Calculated properties

Crystal	System	Theory	F–Si bond length [angstrom]	d(F–Hf_ads) [angstrom]
(0001)-oriented β-Si<sub>3</sub>N<sub>4</sub> with 6.0 F per nm² and 6.0 NH per nm²	surface F atom (bonded to Si, and to Hf of the adsorbate; level with the adsorbate-free surface's top heavy atom) beside intact adsorbed HfBr4, coverage 0.67 per nm²	r²SCAN+rVV10	1.63	2.48